First-principles data

We ran HSE06 hybrid DFT on Zr$_{2}$Ti$_{2}$PdPt$_{3}$Si$_{4}$ [Fmm2] and found that its average nearest-neighbor distance around Pd (CN = 8) is 2.581 Å.

When Sc$_{9}$NiPd$_{2}$ [Immm] is calculated with r2SCAN meta-GGA, the average nearest-neighbor distance around Pd (CN = 8) is 2.843 Å.

We ran r2SCAN meta-GGA on Bi$_{8}$Pd$_{3}$Rh [C2/m] and found that its average nearest-neighbor distance around Pd (CN = 8) is 2.957 Å and its average nearest-neighbor distance around Rh (CN = 8) is 2.918 Å.